At the PET-OMAD-S+D3(BJ) (machine-learned potential) level, ordered MgI1.25Br0.75 in Cm shows a shear modulus (VRH average) of 14.56 GPa, a Hill-averaged Young's modulus of 36.41 GPa, a maximum zone-centre phonon frequency ω_max of the modelled cell of 284.0 cm^-1, a mixing energy relative to MgBr2 and MgI2 in the P-3m1 structure of 11.68 meV/atom and a polycrystalline Poisson's ratio ν (Hill average) of 0.251.

At the PET-OMat-S (machine-learned potential) level, MgCdCo4O8 in F-43m shows a shear modulus (VRH average) of 57.97 GPa, a Hill-averaged Young's modulus of 157.5 GPa, a maximum zone-centre phonon frequency ω_max of the modelled cell of 740.6 cm^-1 and a mixing energy relative to CdCo2O4 and MgCo2O4 in the Fd-3m structure of 14.16 meV/atom.

At the PET-MAD-S 1.6+D3(BJ) (machine-learned potential) level, ordered BiSbSe0.5Te2.5 in C2/m shows a shear modulus (VRH average) of 16.21 GPa, a Hill-averaged Young's modulus of 40.99 GPa and a polycrystalline Poisson's ratio ν (Hill average) of 0.264.

According to GGA-PBE, cadmium zinc niobium oxide (CdZnNb2O7) in C2 has a shear modulus (VRH average) of 19.50 GPa, a Hill-averaged Young's modulus of 53.96 GPa, a maximum zone-centre phonon frequency ω_max of the modelled cell of 848.4 cm^-1, a polycrystalline Poisson's ratio ν (Hill average) of 0.384, a polycrystalline longitudinal sound velocity of 4.639 km/s and a transverse acoustic velocity v_T in polycrystalline form of 2.013 km/s.